1. MgO(100), initially unterminated, after 11.4 O/nm² were exchanged for 2 F each, reaction O(surface) + F2(g) → 2 F(surface) + 1/2 O2(g), simulation cell with a 1.41 nm² cross-section parallel to the surface: rev-vdW-DF2//r²SCAN+rVV10 (remark: not checked against measurements; a rebuilt layer, which a real surface needn't reach; the slab may be too thin) mean reaction energy (from zero up to this coverage) -5.03 eV